Computed values

crystal; space group; system; theory; remark; result
trigonal InAlNSb; P3m1, #156; -; DFT-PBEsol; -; electronic density of states near the Fermi level (within about 0.2 eV) 0.241 states/eV per atom
radium; -; (110) slab, film thickness ~11 Å; DFT-r2SCAN; -; electronic density of states near the Fermi level (within about 0.2 eV) 0.915 states/eV per atom
TiRuSi; -; (001) slab, thickness ≈ 7 Å, indices referred to the ordered cell; DFT (LDA); -; electronic density of states near the Fermi level (within about 0.2 eV) 1.067 states/eV per atom
2H-tantalum disulfide; -; two-dimensional (2D) nanosheet, 2 ML; AM05; -; electronic density of states near the Fermi level (within about 0.2 eV) 0.732 states/eV per atom
hexagonal NbSiC2 (10-10) surface; P63mc, #186; thickness t = 5.5 Å; DFT (LDA); -; electronic density of states near the Fermi level (within about 0.2 eV) 0.488 states/eV per atom
rock-salt TiN; Fm-3m; (001) surface, 10.5 Å film; WC; -; electronic density of states near the Fermi level (within about 0.2 eV) 0.412 states/eV per atom
trigonal Ni2In3 (10-10) surface; P-3m1, #164; thickness t = 7.5 Å; DFT-r2SCAN; -; electronic density of states near the Fermi level (within about 0.2 eV) 0.443 states/eV per atom
hexagonal ScGa3C3 (11-20) surface; P-6m2, #187; thickness t = 5.1 Å; DFT-PBEsol; -; electronic density of states near the Fermi level (within about 0.2 eV) 0.228 states/eV per atom
B2 AlPd; Pm-3m; -; PW91; -; electronic density of states near the Fermi level (within about 0.2 eV) 0.313 states/eV per atom
NiAs-type IrSn (10-10) surface; -; thickness t = 3.5 Å; DFT-PBEsol; -; electronic density of states near the Fermi level (within about 0.2 eV) 1.050 states/eV per atom
L12 PtNi3; Pm-3m, #221; -; DFT-PBEsol; -; "electronic density of states near the Fermi level (within about 0.2 eV) 1.627 states/eV per atom; DOS spin polarization near E_F -64.31 %; maximum site-projected spin moment 0.679 Bohr magnetons"
CoNi2Al3; P4/mmm; (110) surface, 4.0 Å film; DFT (LDA); -; electronic density of states near the Fermi level (within about 0.2 eV) 0.867 states/eV per atom
orthorhombic TiCoSi (100) surface; Pnma, #62; thickness t = 6.1 Å; DFT (LDA); -; electronic density of states near the Fermi level (within about 0.2 eV) 0.905 states/eV per atom
monoclinic MnFe6 (001) surface; C2/m, #12; thickness t = 11.3 Å; DFT-PBE; doubtful; "electronic density of states near the Fermi level (within about 0.2 eV) 1.252 states/eV per atom; DOS spin polarization near E_F -7.70 %; maximum site-projected spin moment 2.679 Bohr magnetons"
fluorite-type nickel disilicide (111) surface; -; thickness t = 9.3 Å; DFT (LDA); -; electronic density of states near the Fermi level (within about 0.2 eV) 0.332 states/eV per atom
NiFe; -; (101) film, about 10 Å thick, with Pt for the outermost Fe; DFT-PBE; -; "electronic density of states near the Fermi level (within about 0.2 eV) 0.826 states/eV per atom; DOS spin polarization near E_F -46.22 %; maximum site-projected spin moment 2.733 Bohr magnetons"